Computed values

## 4H-SiC (P63mc)
PET-OMat-S (machine-learned potential) results
energy relative to the R3m phase: 1.27 meV per atom

## ZnS (P63/mmc)
PBE results
energy relative to the R3m phase: 338.1 meV per atom